First-principles data

| Crystal | Symmetry | Theory | Result |
|---|---|---|---|
| AuNCO | P21/m | r2SCAN+D3(BJ) | average distance from the Au site to its 2 nearest neighbors 2.035 Å |
| trigonal MoCo₂Au₂ | P3̄m1, #164 | SevenNet-l3i5 (machine-learned potential) | bulk modulus B0 193 GPa |